First-principles data

Calculations on cubic MgO (100) grown on cubic MgSe (100) with r2SCAN+rVV10 yield a work of separation W_sep of 0.457 J/m2, a minimum atom–atom distance between film and substrate of 2.05 Å and an interface dipole of -0.679 eV.